Simulation summary

Sr2IrAuC (P4/mmm), K substituting for Sr, 1 in 12 / r2SCAN+SOC / near-Fermi-level density of states (DOS, window half-width ≈ 0.4 eV): 0.313 states/eV per atom
tetragonal TaAs (I41md), In replacing Ta (InTa), 1 in 18 / MS0 (remark: doubtful: it includes the strain energy of another functional's geometry) / ΔE_sub: 3.44 eV